DFT results

Crystal	Functional	Result
oxygen chemisorbed on a one-atom-thick vanadium overlayer on the (110) face of molybdenum at -2 percent strain	the mean of r2SCAN and BEEF-vdW	O adsorption energy at 1/4 ML -5.34 eV; upright O vibration at 1/4 ML 479 cm⁻¹; energy of swapping the top two layers under oxygen 0.37 eV/atom
oxygen chemisorbed on a one-atom-thick nickel overlayer on the (111) face of copper at -1 percent strain	RPA (GPAW, k points: 12)	O adsorption energy at 1/4 ML -2.35 eV
O on Pt(111) under +10% strain	the mean of r2SCAN and BEEF-vdW	O adsorption energy at 1/4 ML -1.73 eV; change in work function at 1/4 ML 0.21 eV; energy of swapping the top two layers under oxygen 0.00 eV/atom
O* on the Ir(111)-supported Pd monolayer	r2SCAN (our DFT code, four layers)	O adsorption energy at 1/4 ML -1.18 eV; O adsorption energy from 1/4 to 1/2 ML -0.49 eV
O/Tc/Cu/Tc(0001)	HSE06 (VASP, free layers: 3, layers: 6)	O adsorption energy at 1/4 ML -3.66 eV; change in work function at 1/4 ML -0.14 eV
O on Ru(0001) under -1% strain	the mean of r2SCAN and BEEF-vdW	O adsorption energy at 1/4 ML -2.80 eV; upright O vibration at 1/4 ML 494 cm⁻¹; energy of swapping the top two layers under oxygen 0.00 eV/atom
oxygen on Cu(111) at +9% strain	RPA (VASP, free layers: 2, layers: 4)	O adsorption energy at 1/4 ML -2.48 eV; O adsorption energy from 1/4 to 1/2 ML -0.84 eV
oxygen on Ir(111) at +0.5% strain	the mean of r2SCAN and BEEF-vdW	O adsorption energy at 1/4 ML -1.62 eV; O adsorption energy from 1/4 to 1/2 ML -1.34 eV; O adsorption energy from 1/2 to 1 ML -0.42 eV; energy of swapping the top two layers under oxygen 0.00 eV/atom
O on Au(111) under +2% strain	BEEF-vdW (VASP, free layers: 3, k points: 12, layers: 6, spin orbit: False)	O adsorption energy at 1/4 ML -0.15 eV; upright O vibration at 1/4 ML 314 cm⁻¹
oxygen chemisorbed on a one-atom-thick molybdenum overlayer on the (110) face of tungsten at +1 percent strain	r2SCAN (VASP, four layers)	O adsorption energy at 1/4 ML -4.50 eV; upright O vibration at 1/4 ML 484 cm⁻¹
O* on the Cu(111)-supported Co monolayer	BEEF-vdW (VASP, free layers: 2, layers: 4)	O adsorption energy at 1/4 ML -2.90 eV; upright O vibration at 1/4 ML 433 cm⁻¹
oxygen on a +2% strained ruthenium (0001) surface with a layer of rhodium just beneath the top atomic layer	PET-MAD (a learned potential)	O adsorption energy at 1/4 ML -4.09 eV; O adsorption energy from 1/4 to 1/2 ML -3.55 eV; O adsorption energy from 1/2 to 1 ML -2.76 eV; upright O vibration at 1/4 ML 508 cm⁻¹
oxygen on a monolayer of Sc on Sc on Zr(0001)	BEEF-vdW (VASP, free layers: 2, layers: 4)	O adsorption energy at 1/4 ML -6.15 eV; O adsorption energy from 1/4 to 1/2 ML -6.12 eV
oxygen on the (0001) face of zirconium	PET-MAD (a learned potential)	O adsorption energy at 1/4 ML -7.13 eV; O adsorption energy from 1/4 to 1/2 ML -6.78 eV; O adsorption energy from 1/2 to 1 ML -6.63 eV; upright O vibration at 1/4 ML 453 cm⁻¹
oxygen on a monolayer of Pd on Pt on Pd(111)	the mean of r2SCAN and BEEF-vdW	O adsorption energy at 1/4 ML -1.34 eV; upright O vibration at 1/4 ML 459 cm⁻¹; energy of swapping the top two layers under oxygen 0.11 eV/atom
O* on the Pd(111)-supported Rh monolayer	the mean of r2SCAN and BEEF-vdW	O adsorption energy at 1/4 ML -2.57 eV; change in work function at 1/4 ML 0.40 eV; energy of swapping the top two layers under oxygen 0.28 eV/atom
oxygen on Fe(110) at +3% strain	RPA (VASP)	O adsorption energy at 1/4 ML -3.00 eV
oxygen chemisorbed on a one-atom-thick cobalt overlayer on the (111) face of nickel at +3 percent strain	RPA (VASP)	O adsorption energy at 1/4 ML -2.63 eV; O adsorption energy from 1/4 to 1/2 ML -1.67 eV
O on Ti(0001) under +1% strain	HSE06 (our DFT code)	O adsorption energy at 1/4 ML -6.51 eV; change in work function at 1/4 ML -0.33 eV
+2%-strained Rh/Ru/Pt(111) surface (one Rh layer) with adsorbed oxygen	the mean of r2SCAN and BEEF-vdW	O adsorption energy at 1/4 ML -2.07 eV; O adsorption energy from 1/4 to 1/2 ML -1.57 eV; energy of swapping the top two layers under oxygen -0.13 eV/atom
oxygen on a monolayer of V on W(110)	BEEF-vdW (Quantum ESPRESSO, free layers: 2, k points: 12, layers: 4, spin orbit: False)	O adsorption energy at 1/4 ML -5.22 eV
oxygen adsorbed on a single atomic layer of technetium over iridium on rhenium (0001)	r2SCAN (VASP, free layers: 2, layers: 4)	O adsorption energy at 1/4 ML -3.97 eV; change in work function at 1/4 ML -0.06 eV
oxygen on the (110) face of vanadium	r2SCAN (VASP, four layers)	O adsorption energy at 1/4 ML -5.41 eV; change in work function at 1/4 ML -0.28 eV
oxygen adsorbed on a single atomic layer of iridium over platinum on palladium (111)	the mean of r2SCAN and BEEF-vdW	O adsorption energy at 1/4 ML -2.16 eV; upright O vibration at 1/4 ML 456 cm⁻¹; energy of swapping the top two layers under oxygen 0.25 eV/atom